Q: What does HSE12 give for SrCa$_3$Pd$_4$Ag$_4$ (space group Pmm2)?
A: The volume per atom is 21.1 Å^3/atom.

Task: estimate the HSE06 result for W$_6$CoNi$_3$Al$_6$ (space group P-6).
Answer: density of states within about 0.4 eV of the Fermi energy 0.623 states/eV per atom

Task: estimate the HSE06 result for the (010) surface of HgZn3Te4 (space group Cm) (10.9 Å film).
Answer: γ$_{surf}$ 0.22 J m⁻²

Q: What does rMS-RPBEl give for FePd$_2$Au(110) (space group P4/mmm) (5.9 Å film)?
A: The theoretical bandgap energy is 0.00 eV.

Task: estimate the optB88-vdW result for a neutral vacant hafnium site ($\mathrm{Va_{Hf}}$) in HfZrTiPd$_2$Ni$_2$As$_4$ (space group Pm) (44-atom cell, from the pure elements) (remark: doubtful: it includes the strain energy of another functional's geometry).
Answer: defect formation enthalpy ΔH$_f$ 3.18 eV

Task: estimate the r2SCAN result for Hf$_3$VC$_2$As$_2$ (space group P3m1).
Answer: density of states within about 0.4 eV of the Fermi energy 0.433 states/eV per atom

Task: estimate the PBEsol+D3(BJ) result for KMgSbBr$_4$Cl$_2$ (space group C2) (remark: doubtful: it relaxed to a cell whose proportions differ from the given one's by over 8%).
Answer: enthalpy of formation -1.68 eV per atom

Task: estimate the GW (G0W0 from r2SCAN) result for a neutral Ge vacancy in SnHfGe2O7 (space group C2) (33-atom cell).
Answer: theoretical largest energy gap near the Fermi level 3.931 eV and theoretical HOMO-LUMO energy gap ΔE$_{HL}$ 3.931 eV

Task: estimate the r2SCAN+D3(BJ)-ATM result for CuAgIrBr$_6$ (space group R3).
Answer: density of states within about 0.4 eV of the Fermi energy 0.625 states/eV per atom, DOS spin polarization near E$_F$ -40.41 % and largest on-site spin moment 0.387 Bohr magnetons

Q: What does WC give for the (10-10) surface of WCo4Al (space group P-3m1) (4.0 Å film)?
A: The total magnetic moment per atom is 0.91 μB per atom.

Q: What does PBEsol give for Fe substituting for Co in Rb2CoSe2 (space group Ibam) (1 in 6) (remark: not the ground state)?
A: The density of states within about 0.4 eV of the Fermi energy is 0.543 states/eV per atom, the DOS spin polarization near E$_F$ is -66.56 %, the net spin magnetisation per cell is 19 Bohr magnetons and the largest on-site spin moment is 3.306 Bohr magnetons.

Q: What does HSE06 give for In$_5$NP$_3$As(11-20) (space group R3m) (6.1 Å film)?
A: The IP is 5.59 eV.

Q: What does PET-MAD-S 1.6 (machine-learned potential) give for TaNbSn (space group I4mm)?
A: The enthalpy of formation is -0.07 eV per atom.

Task: estimate the r2SCAN+SOC result for SrLaCu$_2$As$_2$(11-20) (space group P-3m1) (8.3 Å film) (remark: doubtful: it includes the strain energy of another functional's geometry).
Answer: γ$_{surf}$ 1.11 J m⁻²

Task: estimate the HSE06 result for a (100) film of CaCuAl (about 14 Å thick (on the ordered crystal's own axes), with Ag for the outermost Cu).
Answer: density of states within about 0.2 eV of the Fermi energy 0.357 states/eV per atom

Q: What does r2SCAN give for Ta3Mo5 (space group I4/mmm)?
A: The enthalpy of formation is -0.17 eV per atom.

Q: What does MVS give for Ba2SiSeS4 (space group Cm)?
A: The theoretical bandgap energy is 1.60 eV.

Q: What does PET-OMAD-S (machine-learned potential) give for Mg$_3$Ag$_2$Ga$_9$ (space group Immm)?
A: The enthalpy of formation is -0.10 eV per atom.

Q: What does r2SCAN give for RuSbAs(010) (space group P2$_1$/c) (12.8 Å film)?
A: The IP is 5.02 eV.

Q: What does vdW-DF-cx give for neutral interstitial hydrogen ($\mathrm{H_{i}}$) in TiNb$_2$Zn$_6$ (space group P6/mmm) (27-atom cell, from the pure elements) (remark: doubtful: it includes the strain energy of another functional's geometry)?
A: The defect formation enthalpy ΔH$_f$ is -0.16 eV.

Task: estimate the rSCAN result for a rhodium dopant on a copper site ($\mathrm{Rh_{Cu}}$) in 2H-CuAlO$_2$ (space group P6$_3$/mmc) (25% Rh) (remark: doubtful).
Answer: net spin magnetisation per cell 0.314 Bohr magnetons and largest on-site spin moment 0.240 Bohr magnetons

Task: estimate the HSE06 result for a neutral Co interstitial in YbCoIn5 (space group P4/mmm) (28-atom cell).
Answer: DOS spin polarization near E$_F$ -1.34 % and largest on-site spin moment 1.831 Bohr magnetons

Task: estimate the r2SCAN result for Cs$_2$PtF$_6$(110) (space group Fm-3m) (9.5 Å film).
Answer: γ$_{surf}$ 0.17 J m⁻²

Q: What does PBEsol give for a neutral vacant phosphorus site ($\mathrm{Va_{P}}$) (site 2 of 3) in ordered InP$_{0.5}$Sb$_{0.5}$ (space group Pm) (24-atom cell) (remark: doubtful)?
A: The net spin magnetisation per cell is 0.246 Bohr magnetons and the largest on-site spin moment is 0.018 Bohr magnetons.

Q: What does HSE06 give for a selenium dopant on a phosphorus site ($\mathrm{Se_{P}}$) (site 2 of 2) in In$_5$P$_3$S$_3$ (space group Pm) (1 in 9)?
A: The theoretical largest energy gap near the Fermi level is 1.432 eV and the theoretical HOMO-LUMO energy gap ΔE$_{HL}$ is 0.000 eV.

Task: estimate the HSE06 result for Ru$_2$CoNiAl$_4$(100) (space group I4/mmm) (10.4 Å film).
Answer: theoretical bandgap energy 0.00 eV

Task: estimate the HSE06 result for a sulfur dopant on a bromine site ($\mathrm{S_{Br}}$) in a sheet of RhBr$_3$ (1 in 24) (remark: doubtful).
Answer: CBM depth below vacuum 5.19 eV

Q: What does r2SCAN give for a nickel dopant on a ruthenium site ($\mathrm{Ni_{Ru}}$) (next to 1 Ag, 7 Al, 2 Co and 4 Ru) in Ru$_3$CoAgAl$_5$ (space group Cm) (1 in 9)?
A: The density of states within about 0.4 eV of the Fermi energy is 0.407 states/eV per atom, the DOS spin polarization near E$_F$ is -18.79 %, the net spin magnetisation per cell is 7.478 Bohr magnetons and the largest on-site spin moment is 2.034 Bohr magnetons.

Task: estimate the r2SCAN-L result for Mg$_7$Zn$_2$Al$_2$(010) (space group C2/m) (8.2 Å film).
Answer: work function φ 3.51 eV

Task: estimate the r2SCAN+SOC result for Pt$_5$Au$_4$(110) (space group I4/mmm) (12.0 Å film).
Answer: γ$_{surf}$ 1.47 J m⁻²

Task: estimate the PBEsol result for La3Sc3As2S (space group Cm) (remark: doubtful: the cells may differ in a second way, such as a distortion that only some of them made, so their differences needn't come from the stated change).
Answer: Hill-averaged shear modulus G$_H$ 31.83 GPa and modulus of elasticity (Hill average) 81.44 GPa

Task: estimate the PBEsol+D3(BJ) result for Ga$_3$PAs$_2$(010) (space group Cc) (17.8 Å film).
Answer: CBM depth below vacuum 4.17 eV